Crystal; Case; Functional; Remark; Result
aqueous oxidation of the Si-Si bond of Si(OH)-Si across the dimer of a nine-atom cage cut from Si(100) and capped with H (a cluster model of silicon) by peracetic acid; reactants plus 3 explicit H2O, etchant conc. 1 M, multistep oxidative route; LC-ωPBE-D3(BJ)/SMD//B3LYP-D4; this method missed its lab check; "Gibbs energy of the reactant complex relative to the separated reactants (25 °C) 9.2 kJ/mol; Gibbs energy of the intermediate relative to the separated reactants (adduct, 25 °C) 83.8 kJ/mol; Gibbs energy of the second transition state relative to the separated reactants (Si-O forms, Si-Si breaks and O-O breaks, 25 °C) 95.5 kJ/mol; Gibbs energy of the product complex relative to the separated reactants (25 °C) -490.7 kJ/mol"
the aqueous cleavage of the Si-N bond of Si(NH2)-NH at a corner of the cage Si4(NH)6, whose other corners bear H (a cluster model of silicon nitride) by OH⁻; 3 further explicit waters, etchant at 1 mol/L, associative path; ωB97M-V/SMD//B3LYP-D4; this method missed its lab check; "Gibbs energy of the reactant complex relative to the separated reactants (25 °C) 27.5 kJ/mol; Gibbs energy of the first transition state relative to the separated reactants (Si-O forms, 25 °C) 51.0 kJ/mol; Gibbs energy of the intermediate relative to the separated reactants (adduct, 25 °C) 24.5 kJ/mol; Gibbs energy of the second transition state relative to the separated reactants (Si-N breaks and H transfer, 25 °C) 37.6 kJ/mol; Gibbs energy of the product complex relative to the separated reactants (25 °C) -91.5 kJ/mol"
GeH₂(GeH₃)–H + HF reaction in water (Ge–H cleavage, germanium cluster model); adduct-free direct pathway, 1 M etchant, 3 added explicit waters; DLPNO-CCSD(T)/CBS//B3LYP-D4 plus ωB97M-V/SMD solvation; this method missed its lab check; "Gibbs energy of the reactant complex relative to the separated reactants (25 °C) 31.4 kJ/mol; Gibbs energy of the transition state relative to the separated reactants (Ge-F forms, Ge-H breaks and 4 H transfers, 25 °C) 167.3 kJ/mol; Gibbs energy of the product complex relative to the separated reactants (25 °C) 17.3 kJ/mol"
Hf–O bond cleavage in Hf(OH)₃-OHf(OH)₃ (a cluster model of HfO₂) by HF₂⁻ in aqueous solution; extra explicit waters: 2, etchant: 1 M, path: new group binds to the metal first; ωB97M-V/C-PCM//B3LYP-D4; "this method missed its lab check; includes the metal's uptake of water; the metal may hold too few waters; forms with a further bridge, which can be much lower, were left out"; "Gibbs energy of the reactant complex relative to the separated reactants (25 °C) -59.6 kJ/mol; Gibbs energy of the first transition state relative to the separated reactants (Hf-F forms, 25 °C) -59.4 kJ/mol; Gibbs energy of the first intermediate relative to the separated reactants (with the bond whole and a new group other than water on the metal, 25 °C) -144.4 kJ/mol; Gibbs energy of the second transition state relative to the separated reactants (H transfer, 25 °C) -129.0 kJ/mol; Gibbs energy of the second intermediate relative to the separated reactants (with the bond whole and a new group other than water on the metal, 25 °C) -149.8 kJ/mol; Gibbs energy of the third transition state relative to the separated reactants (Hf-F forms, 25 °C) -131.0 kJ/mol"